First-principles data

RPBE predicts that an isolated Au adatom on the clean, W-terminated WC(0001) surface (remark: the same calculation in r2SCAN+rVV10 missed its lab check on barriers) has a lowest hopping diffusion barrier of 0.215 eV. transition-state theory on HSE06-D3(BJ)//r2SCAN+rVV10 predicts that the ligand transfer F* + GaCl3 → Cl* + GaFCl2, which hands Cl to a top In atom (originally bonded to 3 O and 3 F) on bixbyite-structure In$_2$O$_3$(111) fluorinated to 3.4 F per nm² (in-plane supercell area: 1.78 nm2) (remark: r2SCAN+rVV10 missed its lab check on barriers; a higher saddle may lie on the way; the products lie above the transition state; the reagent may bind far more strongly at the surface's O) has a log10 of the rate coefficient in s⁻¹ for crossing the activation barrier from the adsorbed state, 150 °C of -2.6, a log10 of the rate coefficient in s⁻¹ for crossing the activation barrier from the adsorbed state, 250 °C of 0.2 and a log10 of the rate coefficient in s⁻¹ for crossing the activation barrier from the adsorbed state, 350 °C of 2.1.